With r²SCAN+rVV10, we obtain for SiH4 adsorbed on fluorinated MgO(111), with 13.1 bridging F per nm² (coverage 1.09 per nm², intact) a total Bader charge summed over the adsorbate atoms, net of nuclear charge of 0.01 e and a vacuum energy level shift on adsorption of 0.02 eV. Calculations on OH adsorbed on bare monoclinic HfO2(001) (coverage 0.95 per nm², intact) with r²SCAN+rVV10 (remark: the surface is metastable, as it has a lower form; a bond of the surface opens) yield a total Bader charge summed over the adsorbate atoms, net of nuclear charge of -0.71 e, a vacuum energy level shift on adsorption of -0.22 eV and an absolute net spin population of the adsorbate from Hirshfeld analysis of 0.00 μB. Calculations on pyridine adsorbed on bare AlN(10-10) (coverage 1.08 per nm², intact) with r²SCAN+rVV10 yield a total Bader charge summed over the adsorbate atoms, net of nuclear charge of -0.05 e and a vacuum energy level shift on adsorption of -1.60 eV. With rev-vdW-DF2, we obtain for Ti(N(CH3)2)Cp adsorbed on Si-terminated C49-TiSi2(021) (axes a < c < b) (remark: some starts fell apart, so it may be short-lived) a q_Bader(ads) of 0.14 e, a ΔΦ_ads at an area of 1.36 nm² per adsorbate of -0.94 eV and an upper end of the adsorbate's harmonic vibrational spectrum of 3171 1/cm.